Simulation summary

Within r2SCAN+rVV10, La2H3 (P-3m1) is found to have a signed spin polarisation of the current (majority +, minority −) of 23 %, a √⟨v_F²⟩ of 3.45 10⁵ m/s, a lowest plasma frequency ω$_{p}$ along any direction of 2.77 eV, a bulk resistivity times mean free path, ρ$_{0λ}$ of 19.7 10⁻¹⁶ Ω m², a best-axis resistivity scaling figure of merit ρ$_{0}$ × λ of 18.6 10⁻¹⁶ Ω m² and a resistivity times electron mean free path along the axis where the product is largest of 22.6 10⁻¹⁶ Ω m².
Ge$_{3}$VY (#194) was studied in PBE, where its signed spin polarisation of the current (majority +, minority −) equals 0.0 % and its maximum-to-minimum plasma frequency ratio equals 1.15.
PtTe (#166) was studied in r2SCAN+rVV10, where its signed spin polarisation of the current (majority +, minority −) equals 0.0 %.
Within r2SCAN+rVV10, LuY3C4Cl4 (Cm) is found to have a signed spin polarisation of the current (majority +, minority −) of 0.0 %, a √⟨v_F²⟩ of 7.20 10⁵ m/s, a lowest plasma frequency ω$_{p}$ along any direction of 0.22 eV, a bulk resistivity times mean free path, ρ$_{0λ}$ of 24.0 10⁻¹⁶ Ω m², a best-axis resistivity scaling figure of merit ρ$_{0}$ × λ of 12.6 10⁻¹⁶ Ω m² and a maximum plasma frequency over all directions of 5.61 eV.
trigonal Tl5Ca2N (P-3m1) was studied in r2SCAN+rVV10, where its signed spin polarisation of the current (majority +, minority −) equals 0.0 %, its √⟨v_F²⟩ equals 7.09 10⁵ m/s, its lowest plasma frequency ω$_{p}$ along any direction equals 0.22 eV, its bulk resistivity times mean free path, ρ$_{0λ}$ equals 23.9 10⁻¹⁶ Ω m², its best-axis resistivity scaling figure of merit ρ$_{0}$ × λ equals 16.0 10⁻¹⁶ Ω m² and its maximum plasma frequency over all directions equals 5.02 eV.
PdSiZr (#62) was studied in r2SCAN, where its signed spin polarisation of the current (majority +, minority −) equals 0.0 %, its lowest plasma frequency ω$_{p}$ along any direction equals 0.94 eV, its maximum plasma frequency over all directions equals 1.23 eV, its bulk resistivity times mean free path, ρ$_{0λ}$ equals 153.6 10⁻¹⁶ Ω m², its best-axis resistivity scaling figure of merit ρ$_{0}$ × λ equals 116.8 10⁻¹⁶ Ω m² and its resistivity times electron mean free path along the axis where the product is largest equals 192.6 10⁻¹⁶ Ω m².
KBa2Pt3Sb3 (P63/mcm) was studied in r2SCAN+rVV10, where its signed spin polarisation of the current (majority +, minority −) equals 0.0 %, its √⟨v_F²⟩ equals 3.49 10⁵ m/s, its lowest plasma frequency ω$_{p}$ along any direction equals 1.02 eV, its bulk resistivity times mean free path, ρ$_{0λ}$ equals 16.8 10⁻¹⁶ Ω m², its best-axis resistivity scaling figure of merit ρ$_{0}$ × λ equals 11.7 10⁻¹⁶ Ω m² and its resistivity times electron mean free path along the axis where the product is largest equals 121.4 10⁻¹⁶ Ω m².
Within r2SCAN, RuSc$_{6}$Te$_{2}$ (#189) is found to have a signed spin polarisation of the current (majority +, minority −) of 0.0 %, a lowest plasma frequency ω$_{p}$ along any direction of 1.67 eV, a maximum plasma frequency over all directions of 1.93 eV, a bulk resistivity times mean free path, ρ$_{0λ}$ of 30.6 10⁻¹⁶ Ω m², a best-axis resistivity scaling figure of merit ρ$_{0}$ × λ of 24.8 10⁻¹⁶ Ω m² and a resistivity times electron mean free path along the axis where the product is largest of 34.6 10⁻¹⁶ Ω m².
ClMg$_{3}$RuY$_{3}$ (#129) was studied in r2SCAN+rVV10, where its signed spin polarisation of the current (majority +, minority −) equals 0.0 %, its √⟨v_F²⟩ equals 4.38 10⁵ m/s, its lowest plasma frequency ω$_{p}$ along any direction equals 0.35 eV, its bulk resistivity times mean free path, ρ$_{0λ}$ equals 30.0 10⁻¹⁶ Ω m², its best-axis resistivity scaling figure of merit ρ$_{0}$ × λ equals 20.2 10⁻¹⁶ Ω m² and its maximum plasma frequency over all directions equals 3.53 eV.
Within r2SCAN, La4Pt3 (I-43d) is found to have a signed spin polarisation of the current (majority +, minority −) of 0.0 %, a lowest plasma frequency ω$_{p}$ along any direction of 1.99 eV, a maximum plasma frequency over all directions of 1.99 eV, a bulk resistivity times mean free path, ρ$_{0λ}$ of 27.1 10⁻¹⁶ Ω m², a best-axis resistivity scaling figure of merit ρ$_{0}$ × λ of 27.1 10⁻¹⁶ Ω m² and a resistivity times electron mean free path along the axis where the product is largest of 27.1 10⁻¹⁶ Ω m².